{"compound": "amorphous InGaZnO4 containing an O_i defect", "system": "at a site where it rests at charge 0 as a peroxide ion, with O bonded to In at 2.24 Å, In at 2.25 Å, In at 2.30 Å, and O bonded to Ga at 2.09 Å, Ga at 2.32 Å", "method": "r2SCAN", "remark": "a learned potential made the glass; not checked against measurements, and a related check on crystals missed; a single hole may be bound too weakly; one site in one model", "transition level below conduction band (0/-1) [eV]": 0.76, "transition level below conduction band (-1/-2) [eV]": 0.85, "transition level above valence band (0/-1) [eV]": 0.49, "transition level above valence band (-1/-2) [eV]": 0.40}